Simulation summary

Q: What does LAK on r2SCAN geometries give for an O atom (bonded to 2 In, 1 Ga and 1 Zn; 2.98 Å from the defect) at an O vacancy holding one H (charge +1; as H on metal; the missing O was bonded to 1 In, 1 Ga and 1 Zn; nearest metals In at 1.7 Å, Ga at 2.1 Å, Zn at 2.2 Å, Zn at 2.8 Å and Ga at 3.0 Å) in amorphous InGaZnO4 (cooled at 3 K/ps) (remark: such values missed their lab check; a learned potential made the glass)?
A: The quadrupole coupling C_Q of ¹⁷O is 3.32 MHz.